Relaxed structures from a DFT study of randomly placed Ag atoms on Ru sites in Ru (P63/mmc); 6.2 per 100 lattice sites

They can include metastable forms, forms that only their symmetry keeps from distorting, and reference structures, such as a clean host or a free molecule. Many lattices were held, and may come from another functional. Learned potentials proposed many of the starting structures, and made any amorphous part.

A periodic cell (12 Ag and 180 Ru atoms), relaxed in PBEsol with the lattice free:
192
Lattice="5.3884 -9.3296 -8.5417 10.7732 0.0017 8.5374 -5.3856 -9.3211 8.5342" pbc="T T T"
Ru 6.727 -8.57 -5.367
Ru 4.038 -8.546 -5.37
Ru 5.41 -10.853 -5.331
Ru 4.005 -10.096 -3.286
Ru 6.763 -10.088 -3.27
Ru 5.39 -7.81 -3.277
Ru 2.712 -7.742 -3.268
Ru 8.048 -7.747 -3.277
Ru 4.007 -5.471 -3.275
Ru 5.417 -12.459 -3.209
Ru 2.666 -12.424 -3.151
Ru 9.433 -10.123 -3.246
Ag 2.681 -15.56 -1.078
Ru 6.78 -13.26 -1.126
Ru 1.31 -13.189 -1.074
Ru 4.021 -13.233 -1.137
Ru 2.691 -10.895 -1.055
Ag 5.378 -10.877 -1.08
Ru 8.071 -10.912 -1.124
Ru 10.79 -10.922 -1.116
Ag 1.329 -8.553 -1.075
Ru 4.042 -8.542 -1.08
Ru 6.721 -8.543 -1.064
Ag 9.44 -8.535 -1.081
Ru 12.166 -8.538 -1.077
Ru 2.715 -6.192 -1.055
Ag 5.386 -6.193 -1.082
Ru 8.102 -6.206 -1.082
Ru 1.366 -3.853 -1.073
Ru 3.974 -3.878 -1.016
Ru 2.663 -12.441 1.047
Ru 12.166 -10.102 1.033
Ru 0.018 -3.094 1.005
Ru 5.371 -3.091 0.995
Ru 0.008 -17.097 1.057
Ru 2.699 -17.111 1.117
Ru 1.336 -14.765 1.1
Ru 4.042 -14.797 1.117
Ru 6.778 -14.801 1.065
Ru 8.099 -12.466 1.061
Ru 10.78 -12.477 1.059
Ru 0.012 -12.436 1.082
Ag 5.389 -12.447 1.074
Ru 1.347 -10.107 1.122
Ru 4.007 -10.051 1.14
Ru 6.738 -10.059 1.124
Ag 9.441 -10.102 1.082
Ru 14.803 -10.11 1.064
Ru 2.716 -7.76 1.116
Ru 5.379 -7.795 1.121
Ru 13.475 -7.774 1.069
Ru 8.024 -7.727 1.124
Ru 10.822 -7.717 1.107
Ru 6.784 -5.451 1.081
Ru 1.355 -5.428 1.118
Ru 4.025 -5.422 1.138
Ru 9.432 -5.443 1.069
Ru 2.68 -3.104 1.078
Ru 1.344 -0.775 1.065
Ru -0.027 -7.783 1.167
Ru -1.359 -13.215 3.134
Ru 4.054 -17.881 3.215
Ru -0.004 -15.544 3.198
Ru 2.701 -15.54 3.174
Ru 5.403 -15.529 3.194
Ru 8.087 -15.539 3.211
Ru 1.362 -13.21 3.151
Ru 4.03 -13.224 3.249
Ru 9.443 -13.197 3.195
Ru 12.081 -13.206 3.186
Ru 0.001 -10.869 3.162
Ru 2.691 -10.899 3.206
Ru 5.382 -10.861 3.243
Ru 13.438 -10.859 3.186
Ru -1.353 -8.554 3.202
Ru 12.133 -8.57 3.189
Ru 1.346 -8.539 3.205
Ru 4.041 -8.532 3.228
Ru 6.739 -8.547 3.232
Ru 9.413 -8.522 3.231
Ru 0.018 -6.241 3.203
Ru 2.696 -6.213 3.223
Ru 5.377 -6.239 3.192
Ru 8.094 -6.229 3.215
Ru 10.774 -6.2 3.204
Ru 13.465 -6.215 3.17
Ag -1.357 -3.873 3.191
Ru 1.389 -3.881 3.2
Ru 3.991 -3.87 3.218
Ag 6.722 -3.874 3.213
Ru 9.472 -3.867 3.193
Ru 2.693 -1.554 3.175
Ru 5.365 -1.527 3.2
Ru 6.755 -13.223 3.263
Ru 8.056 -10.897 3.261
Ru 10.793 -10.896 3.252
Ru 10.754 -7.78 5.236
Ru 5.415 -17.078 5.266
Ru 8.085 -17.093 5.327
Ru 1.39 -14.796 5.26
Ru 4.044 -14.777 5.342
Ru 6.745 -14.772 5.33
Ru 9.43 -14.758 5.321
Ru 12.098 -14.755 5.269
Ru -2.729 -12.435 5.314
Ag -0.001 -12.444 5.349
Ru 2.73 -12.44 5.32
Ru 5.382 -12.437 5.32
Ru 8.082 -12.436 5.346
Ru 10.772 -12.439 5.342
Ru -1.365 -10.071 5.318
Ru 1.366 -10.074 5.322
Ru 4.037 -10.097 5.35
Ru 6.743 -10.098 5.341
Ru 9.429 -10.104 5.316
Ru 12.12 -10.117 5.277
Ru -2.685 -7.81 5.279
Ru 2.685 -7.779 5.329
Ru 5.387 -7.763 5.334
Ru 8.075 -7.76 5.338
Ru -1.318 -5.461 5.328
Ru 1.353 -5.448 5.325
Ru 4.054 -5.441 5.345
Ru 9.406 -5.422 5.267
Ru 12.141 -5.435 5.277
Ru 2.696 -3.101 5.34
Ru 10.783 -3.118 5.344
Ru 6.733 -0.768 5.337
Ru -0.001 -7.781 5.35
Ru 6.734 -5.46 5.398
Ru 5.37 -3.105 5.372
Ru 8.092 -3.093 5.384
Ru 2.67 -10.899 7.406
Ru 5.41 -10.888 7.413
Ru 4.042 -8.521 7.426
Ru 9.416 -17.868 7.451
Ru 5.404 -15.494 7.458
Ru 8.096 -15.545 7.453
Ru 10.729 -15.542 7.469
Ru 1.405 -13.197 7.521
Ru 4.051 -13.196 7.473
Ru 6.732 -13.228 7.459
Ru 9.439 -13.201 7.455
Ru -2.685 -10.9 7.454
Ru 8.086 -10.866 7.466
Ru 10.767 -10.923 7.474
Ru -0.008 -10.832 7.51
Ru -4.05 -8.578 7.454
Ru -1.328 -8.576 7.482
Ru 1.359 -8.557 7.471
Ru 6.737 -8.552 7.473
Ru 9.355 -8.582 7.459
Ru 0.04 -6.225 7.467
Ru 2.676 -6.211 7.46
Ru 5.404 -6.223 7.469
Ru 8.047 -6.228 7.493
Ag 10.77 -6.215 7.454
Ru 4.042 -3.886 7.476
Ru 6.732 -3.878 7.455
Ru 9.405 -3.857 7.478
Ru 8.091 -1.559 7.456
Ru 10.789 -1.528 7.473
Ru 6.725 -14.758 9.603
Ru 9.426 -14.763 9.592
Ru 2.704 -12.453 9.574
Ru 5.423 -12.458 9.591
Ru 8.07 -12.426 9.599
Ru -1.336 -10.096 9.612
Ru 1.31 -10.098 9.629
Ag 4.048 -10.094 9.593
Ru 6.775 -10.104 9.619
Ru 9.411 -10.11 9.588
Ru 0.001 -7.766 9.597
Ru 8.084 -7.778 9.608
Ru 2.676 -7.726 9.6
Ru 5.406 -7.736 9.616
Ru 9.398 -5.452 9.595
Ru 4.039 -5.45 9.597
Ru 6.716 -5.434 9.61
Ru 8.062 -3.086 9.563
Ru 6.724 -13.201 11.729
Ru 8.094 -10.882 11.743
Ru 1.359 -8.536 11.729
Ru 6.734 -8.541 11.721
Ru 5.382 -6.209 11.742
Ru 5.403 -10.888 11.792
Ru 2.703 -10.843 11.779
Ru 4.037 -8.538 11.797
Ru 8.057 -6.249 11.753
Ru 4.046 -10.095 13.87
Ru 6.745 -10.095 13.867
Ru 5.397 -7.755 13.883

A periodic cell (12 Ag and 180 Ru atoms), relaxed in PBEsol with the lattice free:
192
Lattice="-8.0778 9.3334 -4.2714 -2.6909 4.6623 12.8016 10.7763 9.3376 -0.002" pbc="T T T"
Ru -6.721 8.587 -3.273
Ru 2.676 15.569 -3.267
Ru -5.377 10.902 -3.206
Ru -2.694 10.903 -3.225
Ru -4.043 13.225 -3.207
Ru -1.335 13.23 -3.226
Ru 0.002 15.557 -3.208
Ru 1.344 17.878 -3.247
Ag -4.029 5.447 -1.082
Ru -1.279 5.455 -1.066
Ru 1.351 5.459 -1.064
Ru -0.01 7.74 -1.081
Ru 2.697 7.706 -1.063
Ru -2.681 7.826 -1.062
Ru -5.364 7.853 -1.136
Ru -6.703 10.131 -1.077
Ru -4.017 10.125 -1.085
Ru -1.39 10.102 -1.089
Ag 1.334 10.116 -1.058
Ag 4.037 10.113 -1.064
Ru -5.385 12.441 -1.086
Ru -2.681 12.445 -1.067
Ru -0.015 12.493 -1.085
Ru 1.337 14.739 -1.072
Ru 3.98 14.745 -1.079
Ru -1.339 14.776 -1.078
Ru -0.037 17.116 -1.082
Ag 2.701 17.121 -1.07
Ru 6.771 10.09 -1.007
Ru 5.404 12.44 -1.009
Ru 8.119 12.422 -1.027
Ru 2.675 12.519 -1.027
Ru -1.331 8.561 1.045
Ru -8.067 10.858 1
Ru -2.701 10.871 1.007
Ru -6.71 13.237 1.009
Ru -4.048 13.234 1.001
Ru -1.338 13.248 1.007
Ru 0.021 15.562 1.048
Ru 0.011 1.555 1.075
Ru -1.337 3.893 1.066
Ru 1.353 3.884 1.062
Ru -2.616 6.232 1.063
Ru 0.002 6.218 1.085
Ru 2.702 6.21 1.071
Ru 5.388 6.217 1.088
Ru 1.373 8.524 1.119
Ru 4.034 8.531 1.136
Ru 6.725 8.542 1.058
Ru -6.735 8.617 1.104
Ru -4.015 8.593 1.061
Ru -5.385 10.904 1.066
Ru -0.023 10.9 1.122
Ru 5.402 10.867 1.123
Ru 8.088 10.894 1.069
Ru 1.345 13.225 1.052
Ru 4.031 13.186 1.08
Ru 6.784 13.17 1.071
Ru -2.688 15.555 1.064
Ru 2.659 15.559 1.102
Ag 5.376 15.589 1.062
Ru -1.347 17.896 1.057
Ru 1.334 17.901 1.127
Ru 2.699 10.904 1.161
Ru 0.027 12.473 3.14
Ru 0.006 3.116 3.201
Ag -4.042 5.433 3.219
Ru -1.305 5.445 3.195
Ru 1.348 5.444 3.192
Ru 4.043 5.453 3.195
Ru -2.674 7.816 3.185
Ru -0.009 7.784 3.208
Ru 2.697 7.761 3.212
Ru 5.404 7.775 3.209
Ru -6.709 10.083 3.227
Ru -4.056 10.085 3.194
Ru -1.352 10.052 3.151
Ru 1.349 10.098 3.156
Ru 4.058 10.121 3.212
Ru 6.752 10.101 3.217
Ru 9.408 10.141 3.187
Ag -8.076 12.448 3.182
Ag -2.683 12.444 3.2
Ru 2.671 12.438 3.163
Ru 5.388 12.398 3.151
Ru 8.115 12.391 3.197
Ru -5.383 12.46 3.188
Ru -4.057 14.812 3.187
Ru -1.328 14.819 3.179
Ru 1.349 14.78 3.201
Ru 3.959 14.778 3.206
Ru -2.691 17.11 3.197
Ru -0.005 17.116 3.192
Ru 2.707 17.124 3.188
Ru 1.331 19.418 3.21
Ru -5.406 7.86 3.25
Ru -1.377 3.907 5.269
Ru 0.004 6.209 5.347
Ru 2.69 6.235 5.316
Ru -4.025 8.546 5.343
Ru -1.365 8.515 5.34
Ru 1.381 8.532 5.335
Ru 4.038 8.55 5.33
Ru -5.371 10.907 5.322
Ag -0.014 10.885 5.328
Ru 8.099 10.89 5.344
Ru 1.331 13.245 5.34
Ag 4.066 13.201 5.34
Ru -2.682 15.539 5.328
Ru -5.379 15.561 5.335
Ru -0.007 15.558 5.312
Ru 2.659 15.572 5.324
Ru -4.041 17.894 5.328
Ru -1.352 17.891 5.324
Ru 1.355 17.877 5.341
Ru 4.045 17.911 5.337
Ru 0.001 20.24 5.314
Ru -2.657 6.243 5.382
Ru 5.404 10.836 5.356
Ru -8.086 10.882 5.37
Ru -2.734 10.866 5.39
Ru 2.71 10.854 5.351
Ru -9.442 13.241 5.375
Ru -6.713 13.23 5.386
Ru -4.046 13.234 5.383
Ru 6.784 13.172 5.377
Ru -1.33 13.276 5.386
Ru 5.384 15.607 5.363
Ru -5.393 7.795 7.421
Ru -8.076 12.451 7.442
Ru 6.76 14.758 7.388
Ru -2.698 17.112 7.438
Ru -0.017 17.112 7.403
Ru 2.719 17.104 7.388
Ru 1.341 19.454 7.405
Ru -1.358 5.477 7.481
Ru 1.374 5.481 7.474
Ru 2.701 7.746 7.489
Ru -2.687 7.756 7.495
Ru 0.004 7.783 7.467
Ru -6.734 10.121 7.477
Ru -4.041 10.111 7.457
Ru -1.36 10.092 7.526
Ru 1.364 10.095 7.526
Ru 4.049 10.116 7.47
Ru 6.738 10.106 7.484
Ru -2.685 12.44 7.458
Ru 0.003 12.441 7.512
Ru 2.675 12.423 7.514
Ru 5.426 12.431 7.539
Ru 8.058 12.44 7.489
Ru -5.374 12.452 7.467
Ru -6.727 14.789 7.462
Ru -4.05 14.784 7.453
Ru -1.355 14.785 7.462
Ru 1.354 14.783 7.46
Ru 4.01 14.786 7.462
Ru -5.38 17.109 7.471
Ru -1.339 19.435 7.461
Ru 0.011 21.775 7.48
Ru -5.361 10.908 9.53
Ru -0.014 15.531 9.488
Ru -2.717 15.562 9.548
Ru 4.072 17.9 9.549
Ru -2.65 6.216 9.622
Ru -0.013 6.215 9.597
Ru -1.346 8.549 9.611
Ru 1.357 8.541 9.612
Ru -4.033 8.597 9.601
Ru -8.072 10.931 9.558
Ru -2.704 10.873 9.593
Ru -0.001 10.875 9.586
Ru 2.703 10.883 9.607
Ru 5.396 10.873 9.62
Ru -6.721 13.218 9.579
Ru -4.029 13.226 9.587
Ru -1.332 13.226 9.554
Ru 1.347 13.205 9.56
Ru 4.013 13.197 9.586
Ru 6.764 13.188 9.619
Ru 2.707 15.519 9.558
Ag 5.417 15.547 9.586
Ru -1.393 17.877 9.57
Ag 1.363 17.868 9.577
Ru -1.333 5.461 11.743
Ru -2.691 7.767 11.746
Ru 0.007 7.774 11.718
Ru 1.348 10.12 11.723
Ru 4.034 10.119 11.72
Ru 2.715 12.396 11.737
Ru 5.383 12.438 11.726
Ru 6.732 14.777 11.781

A periodic cell (12 Ag and 180 Ru atoms), relaxed in PBEsol with the lattice free:
192
Lattice="1.3448 -2.325 12.8069 -12.1217 -7.0011 -0.0027 6.7257 -11.6551 -4.2746" pbc="T T T"
Ru 1.306 -14.803 -3.255
Ru -5.39 -17.108 -3.216
Ru -2.697 -17.108 -3.223
Ru -4.044 -14.772 -3.197
Ru -1.358 -14.776 -3.228
Ru -0.05 -12.44 -3.192
Ag 2.679 -12.443 -3.216
Ru 5.427 -12.435 -3.213
Ru 4.051 -10.083 -3.203
Ru -4.055 -17.886 -1.066
Ru -5.414 -15.557 -1.13
Ru -2.674 -15.561 -1.147
Ru -0.049 -15.536 -1.082
Ru -6.715 -13.239 -1.116
Ru -4.055 -13.203 -1.146
Ru -1.377 -13.236 -1.119
Ru 1.309 -13.215 -1.065
Ru -8.081 -10.868 -1.127
Ru -5.396 -10.885 -1.077
Ru -2.7 -10.883 -1.081
Ru 0.008 -10.88 -1.131
Ru 5.381 -10.89 -1.094
Ru -6.734 -8.544 -1.068
Ru -4.047 -8.549 -1.097
Ru -1.353 -8.54 -1.089
Ru 1.341 -8.541 -1.082
Ru 4.034 -8.543 -1.07
Ru -2.7 -6.233 -1.084
Ru -0.002 -6.224 -1.093
Ru 2.676 -6.237 -1.113
Ru 1.359 -3.884 -1.075
Ru 4.055 -13.141 -1.034
Ru 2.693 -10.871 -1.013
Ru -2.684 -17.103 1.01
Ru -6.764 -14.794 1.047
Ag -4.048 -14.776 1.035
Ru -2.735 -12.426 0.999
Ru -4.067 -10.098 1.002
Ru -1.366 -10.064 0.981
Ru -2.697 -7.806 1.039
Ru 0.005 -7.777 1.037
Ru -4.048 -5.457 1.004
Ru -1.345 -5.443 1.001
Ru 1.303 -5.428 1.048
Ru -2.669 -3.125 0.957
Ru 0.025 -3.1 1.005
Ru -5.433 -17.115 1.06
Ru -1.342 -14.809 1.067
Ru 1.328 -14.799 1.11
Ag -8.091 -12.433 1.06
Ru -5.365 -12.402 1.056
Ag -0.021 -12.417 1.09
Ru 2.723 -12.438 1.067
Ru 5.378 -12.424 1.053
Ru -9.442 -10.069 1.053
Ru -6.715 -10.075 1.061
Ru 1.35 -10.06 1.055
Ru 4.031 -10.1 1.072
Ru -10.779 -7.788 1.064
Ru -8.081 -7.779 1.055
Ru -5.408 -7.786 1.058
Ru 2.677 -7.821 1.059
Ru -6.729 -5.433 1.06
Ru -4.071 -17.88 3.132
Ru -1.356 -8.508 3.139
Ru 1.351 -8.546 3.146
Ru -2.719 -6.31 3.14
Ru 0.028 -6.253 3.094
Ag -1.347 -17.878 3.191
Ru 2.677 -15.555 3.199
Ru -5.418 -15.509 3.196
Ru 0.005 -15.494 3.215
Ru -6.73 -13.221 3.242
Ru -4.061 -13.247 3.246
Ru 4.029 -13.182 3.219
Ru 6.73 -13.185 3.224
Ru -5.435 -10.876 3.202
Ag -2.692 -10.882 3.192
Ru 2.662 -10.879 3.19
Ru 5.381 -10.889 3.153
Ru -8.091 -10.846 3.238
Ru -9.436 -8.551 3.196
Ru -6.723 -8.552 3.203
Ru -4.07 -8.512 3.182
Ru 4.03 -8.547 3.2
Ru -5.4 -6.26 3.177
Ru -8.079 -6.22 3.194
Ru 2.674 -6.224 3.242
Ag -4.026 -3.886 3.196
Ag -1.332 -3.869 3.197
Ru 1.396 -3.873 3.196
Ru 0.032 -1.509 3.216
Ru -2.712 -15.524 3.26
Ru -1.354 -13.258 3.256
Ru 1.345 -13.231 3.27
Ru 0.04 -10.858 3.271
Ru -4.02 -19.46 5.339
Ag -5.4 -17.11 5.336
Ru -6.772 -14.759 5.293
Ru -1.358 -14.774 5.34
Ru 1.335 -14.77 5.348
Ru -4.043 -14.732 5.347
Ru 4.033 -14.745 5.347
Ru 5.361 -12.46 5.328
Ru -8.099 -12.435 5.282
Ru -5.37 -12.425 5.284
Ru -0.012 -12.44 5.335
Ru 2.68 -12.412 5.337
Ru -9.436 -10.102 5.339
Ru -6.736 -10.108 5.342
Ru 1.378 -10.124 5.346
Ru 3.985 -10.109 5.321
Ru -10.771 -7.789 5.348
Ru -8.091 -7.777 5.274
Ru -5.383 -7.771 5.347
Ru -2.76 -7.822 5.337
Ag 0.001 -7.764 5.345
Ru 2.724 -7.765 5.341
Ru -6.705 -5.434 5.263
Ag -1.363 -5.442 5.343
Ru 1.391 -5.391 5.322
Ru -2.678 -17.097 5.386
Ru -0.007 -17.083 5.377
Ru -2.703 -12.446 5.397
Ru -4.067 -10.077 5.38
Ru -1.358 -10.11 5.388
Ru -4.092 -5.449 5.382
Ru 0.039 -3.057 5.396
Ru -2.713 -3.034 5.457
Ru 2.664 -15.551 7.395
Ru 4.028 -13.19 7.431
Ru -4.042 -17.868 7.514
Ru -1.351 -17.879 7.461
Ru -5.371 -15.558 7.528
Ru -2.709 -15.539 7.463
Ru -0.003 -15.533 7.47
Ag -6.739 -13.208 7.469
Ru -4.003 -13.21 7.49
Ru -1.361 -13.211 7.48
Ru 1.339 -13.216 7.473
Ru 6.728 -13.207 7.473
Ru -2.703 -10.879 7.461
Ru -0.004 -10.873 7.456
Ru 2.695 -10.869 7.464
Ru 5.359 -10.881 7.524
Ru -8.105 -10.842 7.469
Ru -5.385 -10.835 7.475
Ru -9.442 -8.594 7.472
Ru -6.721 -8.581 7.472
Ru -4.058 -8.557 7.484
Ru 1.354 -8.553 7.52
Ru 4.018 -8.586 7.469
Ru -1.366 -8.543 7.521
Ru -5.349 -6.22 7.487
Ru -2.727 -6.227 7.536
Ru 2.645 -6.209 7.477
Ru -1.337 -3.869 7.517
Ru 1.369 -3.875 7.468
Ru 0.034 -6.196 7.583
Ru -5.407 -17.118 9.594
Ru -4.05 -14.751 9.594
Ru -1.352 -14.763 9.587
Ru -8.101 -12.418 9.643
Ru -5.376 -12.411 9.637
Ru -2.696 -12.43 9.615
Ru -0.011 -12.421 9.572
Ru 2.67 -12.397 9.591
Ru -9.437 -10.085 9.618
Ru -6.735 -10.102 9.609
Ru -4.047 -10.099 9.609
Ru -1.355 -10.103 9.599
Ru 1.348 -10.114 9.611
Ru 4.021 -10.113 9.598
Ru -5.397 -7.769 9.607
Ru -2.709 -7.774 9.616
Ru -0.004 -7.771 9.612
Ru 2.695 -7.761 9.6
Ru -4.047 -5.449 9.609
Ru -1.354 -5.44 9.594
Ru 1.355 -5.425 9.624
Ru 0.011 -3.094 9.612
Ru -6.742 -14.779 9.658
Ru -8.08 -7.789 9.659
Ru -8.083 -10.868 11.735
Ru -4.045 -8.55 11.728
Ru -5.389 -6.217 11.739
Ru -2.702 -6.211 11.734
Ru 0.012 -6.212 11.723
Ru -1.326 -3.877 11.684
Ru 1.353 -3.869 11.726
Ru -9.426 -8.559 11.752
Ru -6.726 -8.553 11.751
